r²SCAN predicts that Au substituting for Al at the Al core of a 90° Shockley partial in aluminium antimonide (space group F-43m, #216) (Burgers vector 1/6⟨112⟩, line along ⟨110⟩, glide plane (111), core structure: glide set, with the double-period reconstruction, one defect per 17.5 Å of line) (remark: this method missed its lab check in Si) has an E_b to the dislocation (E_b > 0 attractive), E_F − E_VBM = 0.31 eV of 1.60 eV and an E_b to the dislocation (E_b > 0 attractive), E_F − E_VBM = 0.85 eV of 0.88 eV.
rev-vdW-DF2//r2SCAN+rVV10 gives the etch step (*NH)(*O)SiF2 + HCl(g) → (*O)SiClF2···*NH2 (HCl adding across the Si-N back bond; once the site has reacted with 1 HF) on a-Si2N2O slab carrying 1.7 NH2, 3.4 OH and 3.4 NH per nm² of surface (at the Si that starts bonded to F at 1.58, F at 1.60, O at 1.62 and N at 1.68 Å, 1.18 nm² cell) (remark: not checked against measurements; a proton is already shared or passed in the adsorbed state; one patch of a glass that a learned potential made; one site of one small amorphous model; the surface is metastable, as it has a lower form) an adsorption energy ΔE_ads of the unreacted species (more negative = more strongly bound) of -0.89 eV.
r²SCAN gives V_O+H near the interface of the HfO2/SiO2/Si(001) stack (model 2) (0.0 Å into the Si from interface 1, the upper (001) face of Si against SiO2) (remark: one site in one model; not checked against measurements) a H binding energy for a Fermi level at the top of the Si valence band, measured from interstitial H lying 6.5 Å into the Si (positive means bound) of 0.90 eV, a binding energy relative to interstitial H at a depth of 6.5 Å in the Si (positive if bound) with the Fermi level at Si midgap of 0.90 eV and an E_bind w.r.t. interstitial H lying 6.5 Å into the Si (ε_F = E_CBM of Si, positive if exothermic) of 0.77 eV.
r2SCAN on r2SCAN+rVV10 geometries predicts that a free-standing (111) slab of monoclinic (P21/c) Hf0.5Zr0.5O2 with 6 cation layers (Hf and Zr in alternate planes, bare, doped with 2 Y for Hf and 1 O vacancy per 49 Å² cell, dopants in the outermost cation layer) (remark: the same calculation in r2SCAN+rVV10 missed its lab check) has a segregation energy relative to the middle of the film (negative = favorable) of -0.984 eV per Y.
r²SCAN gives an O atom (bonded to 2 In and 1 Ga at 1.78 to 2.22 Å) in amorphous In-Ga oxide (In:Ga = 2:1) (defect-free, quenched sample 7) (remark: such values missed their lab check; a learned potential made the glass) a C_Q(¹⁷O) of 5.56 MHz and an asymmetry η_Q of the quadrupole coupling tensor of 0.60.
transition-state theory on HSE06-D3(BJ)//r2SCAN+rVV10 predicts that the ligand transfer F* + TiCl4 → Cl* + TiFCl3, which hands Cl to a top Hf atom (originally bonded to 6 F) on HfF4 in amorphous form (1.39 nm² cell) (remark: r2SCAN+rVV10 missed its lab check on barriers; a higher saddle may lie on the way; a lower path may exist; one site of one small amorphous model; the products lie above the transition state) has a log10 of the first-order rate constant in s⁻¹ for reaction of the adsorbed reactant at 150 °C of 10.9, a log10 of the first-order rate constant in s⁻¹ for reaction of the adsorbed reactant at 250 °C of 11.2 and a log10 of the first-order rate constant in s⁻¹ for reaction of the adsorbed reactant at 350 °C of 11.3.
r2SCAN+rVV10 predicts that a bilayer of GaSe-type GaInSe2 (Se-In-Ga-Se from the bottom) on GaSe-type GaInSe2 (Se-Ga-In-Se from the bottom) sliding from AbbA BccB to AbbA CaaC stacking (sites lettered from the bottom, anions in capitals) (remark: not checked against measurements) has an energy barrier per unit area for interlayer sliding of 1.132 meV/Å², a C11 component of the monolayer's 2D stiffness tensor of 68.9 N/m and a C12 component of the monolayer's 2D stiffness tensor of 18.4 N/m.
r2SCAN+rVV10 predicts that a bilayer of GaSe-type GaInS2 (S-In-Ga-S from the bottom) on ZrS2 with its upper layer shifted 1/6 of the cell's long diagonal from AbC CbbC stacking (sites lettered from the bottom, anions in capitals, strained to a common lattice, AbC AccA is at 1/3) (remark: not checked against measurements) has an energy relative to AbC AccA stacking of 43.99 meV per unit cell, a vertical separation between the closest atomic planes of neighboring layers of 3.370 Å and a potential step (top vacuum minus bottom vacuum) of 475.1 mV.
PBEsol on r2SCAN geometries predicts that an extra Ni atom in amorphous As2Se3 (charge +1, mean over cells) (remark: the same calculation in r2SCAN missed its lab check; a learned potential made the glass; the guest binds to a flaw of the glass in some cells; a lower path may be missing) has an E_m for migration 10 Å away from the lowest-energy site of 1.10 eV.
rev-vdW-DF2 predicts that the ML PtS2/ML Al2Te3 vdW heterostructure (Al2Te3 in the polar α-In2Se3 phase) (2×2 on √3×√3 cells, rotated by 30°, the polar layer strained to fit, the polar layer's dipole away from PtS2, which lies on its sixfold side) (remark: not checked against measurements) has an E_VBM − E_vac (top side) of -5.951 eV and a CBM vs. vacuum (top surface) of -5.104 eV.
RPBE//rev-vdW-DF2 predicts that the reaction CCHCHCHO* → CCHCHCO* + H* on Pt(111) has an activation energy from the adsorbed reactant of 0.36 eV.
RPBE at r2SCAN's lattice predicts that a Mg substitutional on Zr adjacent to a Si substitutional on Zr in monoclinic zirconium oxide (charge -2, C1 symmetry, local vibrational mode: the 3rd highest of 3, mainly a stretch of O-Si) (remark: its lab check passed, but had no case like this; the structure may be metastable in r2SCAN) has a harmonic frequency ω of 842 cm⁻¹.
r²SCAN predicts that Cl on C's site in C (space group Fd-3m) (net spin 2 μB at charge +1 and 3 μB at charge 0) (remark: the spin is unsure; the carrier changes its orbital on the way; from an extrapolated curve; such barriers missed their lab check, and real ones can be far lower) has a classical barrier to electron trapping by the defect in charge state +1, from configuration-coordinate curves of 0.92 eV and a hole capture barrier E_b (classical, CCD, initial charge state q = 0) of 0.74 eV.
r2SCAN+rVV10 predicts that a free-standing (001) slab of monoclinic (P21/c) ZrO2 with 6 cation layers (2×1 cell, bare, doped with 1 Si for Zr per 54 Å² cell, dopants in the outermost cation layer) (remark: not checked against measurements) has an average effective coordination number (ECN) of silicon atoms of 3.9, an average Si bond length of 1.632 Å, an average Bader charge on the silicon atoms of 3.21 e and a mean change in the vectors of bonds distant from the dopant sites of 0.02 Å.
ωB97X-D3(BJ) gives gaseous triplet Cu(SiH2Cl)(hfac)Cl (hfac: hexafluoroacetylacetonate) (remark: a species has a lower, rearranged form; a species is a high-lying triplet, not what would really form) a dipole moment of 1.87 D.
LDA predicts that polar orthorhombic Hf0.5Zr0.5O2 with Ti substituting for 12.5% of the cations ((001) film at +2% biaxial strain, one quasi-random Hf14Zr14Ti4O64 cell, lowest unconstrained path found for polarization reversal in 32 formula units) (remark: not checked against measurements; the path passes a structure below both polar states; its saddle is one of uniform reversal) has a transition-state energy for polarization switching, relative to the initial polar state of 3.3 meV per formula unit.
r²SCAN gives a Si substitutional on As in ordered Ga0.875Al0.125As (space group F-43m, #216) (an ordered alloy, on the 16e site with 4 Ga neighbours at a mean 2.46 Å) a Bader charge on Si for defect charge state q = -1 of -0.20 e.
rev-vdW-DF2 on r2SCAN+rVV10 geometries predicts that the reaction Si-O + H2S → Si-SH + H-O of one molecule with one Si-O bond in amorphous HfSiO4 network (at one 1.62 Å bond picked as typical, with the attacked Si bonded to 4 O, and the leaving O to 2 Si at an angle of 138° to the bond) (remark: barely checked against measurements; a learned potential made the glass; probably about 0.2 eV too low, to judge by coupled cluster on molecules; the search is unsure in glasses with a metal) has a transition state energy E_TS (referenced to the free gas and pristine glass) of 2.45 eV and a reaction barrier measured from the molecule's most stable state beside the bond of 2.33 eV.
HSE06-D3(BJ)//r2SCAN+rVV10 with a ωB97M-V cluster correction predicts that the etch step (*Ge)2(*GeH)Ge• + FNO(g) → (*Ge)2(*GeH)GeF + NO(g) (the dangling bond taking F from FNO) on Ge(100)-2×1 with the dangling bond of every dimer atom saturated by one H (1.28 nm² cell) (remark: r2SCAN+rVV10 missed its lab check on barriers; no saddle was found; semilocal DFT tends to lower or remove radicals' barriers; the barrier from the intact adsorbed state is unknown) has a max(E_later − E_earlier) over all pairs of states on the reaction pathway, desorption included of 0.18 eV.
PBEsol (partly with r2SCAN force constants) + T-matrix and Boltzmann transport predicts that a Ni interstitial defect in rutile tin(IV) oxide (space group P4_2/mnm, #136) (charge +2, 2 unpaired electrons, no free-carrier scattering, 1e20 defects/cm³, averaged over directions) (remark: the same calculation in r2SCAN missed its lab check on dopants that give free carriers; the defect's scattering is probably a little low; leaves out scattering by the defect's spin or reorientation) has a κ_L (300 K, massless defect, IFC perturbation only) of 28.4 W/(m K).
HSE06 gives a B substitutional on Mg adjacent to an O vacancy in magnesium monoxide (charge +2, spin 1/2, about Cs symmetry, nucleus: O with 6 Mg at 2.05 to 2.12 Å, 2.1 Å from the atom with the most spin, mean of 2 alike) a ¹⁷O HFC principal value A_ii (lowest in magnitude) of -17.1 MHz, an intermediate-magnitude principal value of the ¹⁷O hyperfine tensor of -17.1 MHz, a ¹⁷O A-tensor eigenvalue of largest magnitude of -27.9 MHz and a core-polarisation term of the isotropic ¹⁷O HFCC of 2.52 MHz.
r2SCAN+rVV10 on rev-vdW-DF2 geometries predicts that an ordered monolayer of the phosphonic acid C6H6F9O3P (R-PO(OH)2 → RPO3H* + ½ H2, R = 1H,1H,2H,2H-perfluorohexyl) on bare RuAl(110) (2.66 molecules per nm², 1 per cell) (remark: not checked against measurements; r2SCAN+rVV10's magnetism here may be an artefact) has a grafting energy per molecule from the vapour onto the ungrafted surface (favourable when negative) of -2.29 eV and a Φ_bare of 4.81 eV.
r²SCAN predicts that Ag migration by the vacancy mechanism in RuSi (space group Pm-3m) (on Ru's site, paired with a vacancy of Ru) (remark: not checked against measurements; an upper bound; activation energies built on it missed their lab check) has an activation energy for migration in three dimensions of 3.89 eV and a highest transition-state energy among the impurity hops, referenced to the ground-state impurity–vacancy complex of 1.68 eV.
HSE06 gives interstitial H in amorphous In-Sn-Zn oxide (In:Sn:Zn = 1:1:1) (mean over sites, Fermi level at the conduction band minimum, against ½H2) (remark: a learned potential made the glass; not checked against measurements; some of its traps are shallow in r2SCAN, and may ionise in a larger cell) a charged-state formation energy (q = -1) of 0.79 eV.
optB88-vdW on rev-vdW-DF2 geometries gives an ordered monolayer of the carboxylic acid C12H24O3 (R-COOH → RCOO* + H*, R = 11-hydroxyundecyl, H* on a surface anion) on pristine AlN(10-10) (2.59 molecules per nm², 2 per cell) (remark: not checked against measurements) a grafting energy per molecule from the vapour onto the ungrafted surface (favourable when negative) of -5.90 eV.
HSE06 gives aluminum and phosphorus co-doped Hf0.5Zr0.5O2, monoclinic P21/c polymorph, 3.12% and 3.12% of cation sites respectively (stress-free, one quasi-random Hf15Zr15AlPO64 cell) (remark: not checked against measurements) an orientationally averaged ε_∞ of 4.29.
r2SCAN+rVV10 gives a gain peak (mostly the antisymmetric C-H stretch of CH3 bonded to Si) in the infrared difference spectrum (after less before, reacting groups only, field normal to the surface, 20 cm-1 line width) of the step SiMe3Cl → SiMe3* + Cl* on bare α-Al2O3(0001) (1.4 nm² cell) (remark: not checked against measurements; other bonds also changed, which the equation doesn't show; the product may have lower forms) an IR intensity increase ΔI per cell, as one line of the same peak height of 8.4 km/mol.
HSE06 predicts that N_O with added H near the a-Al2O3/a-InGaZnO4 interface (0.6 Å into the amorphous InGaZnO4 from interface 2) (remark: one site in one model; the passivant doesn't stay bonded at the defect; this method missed its lab check) has an isotropic hyperfine coupling constant A_iso of the 14N nucleus with the most spin density, charge state +1 of 29.7 MHz.
r²SCAN predicts that a Ga atom (with a share of the trapped electrons; neighbours O at 1.86, 1.93 and 2.14 Å; nearest metal Zn at 2.33 Å; 1.82 Å from the defect) at an O vacancy holding one H (charge -1; as H on metal; the missing O was bonded to 1 In, 1 Ga and 2 Zn; nearest metals Ga at 1.8 Å, Zn at 1.8 Å, In at 2.4 Å, Zn at 2.4 Å and Ga at 2.6 Å) in a-In–Ga–Zn–O with cation ratio In:Ga:Zn = 3:2:1 (remark: such values missed their lab check; a learned potential made the glass; it may ionize in a larger cell; metals trap two of the electrons, and in HSE06 such forms are almost never as stable as charge +1; the sign means little, as η is near 1) has a quadrupole interaction constant C_Q of the ⁷¹Ga nucleus of 34.9 MHz and an asymmetry η_Q of the quadrupole coupling tensor of 0.87.
r2SCAN+rVV10 predicts that a short-circuited Pt(001)/PbTiO3(001)/Pt(001) capacitor with a tetragonal P4mm film (17 cation planes thick, ending in TiO2, fcc Pt strained to fit the film, abrupt single-domain model, with Al in place of all the outermost cations at its top interface, polarized toward the top interface, at the interface that the polarization points away from) (remark: not checked against measurements) has an area-normalised count of contacts from film oxygen to electrode platinum of 13.3 per nm², a length of the shortest contact between oxygen in the film and platinum in the electrode of 2.08 Å, an interatomic distance averaged over O(film)···Pt(electrode) contacts of 2.08 Å, an area-normalised count of contacts from film titanium to electrode platinum of 26.6 per nm², a length of the shortest contact between titanium in the film and platinum in the electrode of 3.02 Å and an interatomic distance averaged over Ti(film)···Pt(electrode) contacts of 3.02 Å.
RPBE on rescaled r2SCAN geometries gives the Ru_Cu-O_i pair in copper dialuminide (space group I4/mcm, #140) (θ phase structure, 96-site supercell, 3.19 Å apart, sharing 2 host neighbours, O beside 4 Al) (remark: not checked against measurements; may not be converged with the k-mesh) a binding energy (positive for attraction) of 0.027 eV.
harmonic transition-state theory on r2SCAN+rVV10//rev-vdW-DF2 predicts that the reaction Co(EtCp)2* → Co(cyclo[C(CHCH3)CHCHCHCH])(EtCp)* + H* on Si-terminated CoSi2(111) precovered with 4.0 CH3 per nm² (1.49 nm² cell) (remark: the same calculation in rev-vdW-DF2 missed its lab check on clean surfaces' barriers; any barrier to entering the layer is left out; may be too fast, as any rise to the separated fragments isn't counted) has a common logarithm of the reaction probability per surface collision from the gas phase at 300 °C, layer blocking not included of -6.3.